We ran DFT-PBE on a thin (111)-oriented layer of Al$_{2}$Pd (about 14 Å thick, with cadmium in place of the outermost aluminum) (remark: doubtful) and found that its density of states within about 0.2 eV of the Fermi energy is 0.456 states/eV per atom.
When the (10$\bar{1}$0) surface of TiAl (titanium aluminide) (P$\bar{3}$m1, No. 164) (thickness t = 5.1 Å) is calculated with DFT (LDA), the density of states within about 0.2 eV of the Fermi energy is 1.281 states/eV per atom.